First-principles data

compound	symmetry	case	functional	remark	mean transverse normal strain [%]
Ni₃PtCo₂Fe₂	P4mm, tetragonal	-1% uniaxial strain along [001]	DFT-PBE	-	0.374
NiFe₂Mn	P4/mmm, tetragonal	+1% uniaxial strain along [001]	DFT (LDA)	doubtful	-0.326
ZrSiC2	R3m	+1.6% uniaxial strain along [0001]	DFT-PBEsol	-	-0.389
MoTiS₄	P6̄m2, hexagonal	+0.75% uniaxial strain along [1-100]	PBE+D3(BJ)	-	-0.167
HfZrN2	P-3m1	+1.5% uniaxial strain along [11-20]	DFT-r2SCAN	-	-0.299
Hg3In2S6	P3m1	+2% uniaxial strain along [11-20]	rev-vdW-DF2	-	-0.885
ZnPdW₆	P4/mmm, tetragonal	-0.8% uniaxial strain along [110]	DFT-PBE	-	0.315
BiCuSeO	P4/nmm	-0.8% uniaxial strain along [100]	DFT-PBE	doubtful	0.230
GeBi2Sb2Te7	P-3m1	-1.5% uniaxial strain along [11-20]	rev-vdW-DF2	-	0.463
TiZrBa₂O₆	P4/mmm, tetragonal	-1.6% uniaxial strain along [001]	DFT-PBE	-	0.392
ordered Bi₂S₁.₅Te₁.₅	R3m, rhombohedral	+1% uniaxial strain along [1-100]	PBE+D3(BJ)	-	-0.333
AlAu₂Mg	P6₃/mmc, hexagonal	-3% uniaxial strain along [0001]	DFT-PBE	-	0.659
TiCrCSi	R3m	-1.5% uniaxial strain along [0001]	DFT-r2SCAN	-	0.559
h-BN	P63/mmc	+3.6% uniaxial strain along [1-100]	rev-vdW-DF2	-	-0.270
MnTe	Cmcm, orthorhombic	-1% uniaxial strain along [010]	DFT-PBEsol	doubtful: the cell may not be fully relaxed	0.389
CsCdBr3	P63/mmc	+2% uniaxial strain along [11-20]	DFT-PBE	-	-0.443
CrNb₄TaN₆	P3m1, trigonal	-0.8% uniaxial strain along [11-20]	DFT-r2SCAN	-	0.164
Sn₂ZrBa₃O₉	P4/mmm, tetragonal	+1% uniaxial strain along [001]	DFT-PBEsol	-	-0.222
Zr2N2S	P63/mmc	+3% uniaxial strain along [1-100]	DFT (LDA)	-	-0.971
Zn₂NaGe₂	I4/mmm, tetragonal	-2% uniaxial strain along [001]	DFT-PBEsol	-	0.571
Al2InGaO6	R3	-1.6% uniaxial strain along [11-20]	DFT-PBEsol	-	0.491
Mo₂WN₃	P6̄m2, hexagonal	-1% uniaxial strain along [0001]	DFT-PBEsol	-	0.296
InGaS2	P-6m2	-1.5% uniaxial strain along [0001]	PBE+D3(BJ)	-	0.183
double perovskite La2CrFeO6	R-3	-3% uniaxial strain along [0001]	DFT-PBE	not the ground state	0.805